When the neutral Si vacancy (site 2 of 4) in orthorhombic TiTaSi4 (space group Amm2) (cell size N_atoms = 30) is calculated with DFT (PBEsol), the density of states within about 0.4 eV of the Fermi level is 0.324 states/eV per atom. When tetragonal YCd4SbS2O2 (space group P4/mmm) is calculated with DFT (PBEsol), the density of states within about 0.4 eV of the Fermi level is 0.169 states/eV per atom. We ran WC on tetragonal WMo5 (space group P4/mmm) and found that its density of states within about 0.4 eV of the Fermi level is 0.603 states/eV per atom. We ran r2SCAN meta-GGA on cubic trichromium silicide (Cr3Si) (space group Pm-3n) and found that its density of states within about 0.4 eV of the Fermi level is 0.663 states/eV per atom. We ran PBE+D3(BJ) on Sc substituting for Ti in TiPBr (space group Pmmn) (1 in 8) (remark: doubtful: the average over energy may be far from the value at the Fermi level itself, and can even change the other way) and found that its density of states within about 0.4 eV of the Fermi level is 0.265 states/eV per atom. When Cd substituting for Al in C15 CaAl2 (space group Fd-3m) (1 in 32) is calculated with DFT (PBEsol), the density of states within about 0.4 eV of the Fermi level is 0.511 states/eV per atom. We ran MS2 on spinel iron indium sulfide and found that its density of states within about 0.4 eV of the Fermi level is 0.326 states/eV per atom, its spin polarisation near the Fermi level is -97.81 % and its largest spin moment on one atom is 3.378 μB. We ran DFT (PBEsol) on cubic PdAu7 (space group Fm-3m) and found that its density of states within about 0.4 eV of the Fermi level is 0.291 states/eV per atom, its highest zone-centre vibration of the computed cell is 167.9 cm⁻¹ and its energy of mixing from Au and Pd in the Fm-3m structure is -44.66 meV/atom.